First-principles data

the gas-phase dissociation Lu(OH)3 → Lu(OH)2 + OH by PBE0-D3(BJ)//ωB97X-D3(BJ) (remark: not checked against measurements) => BDE(0 K) 4.93 eV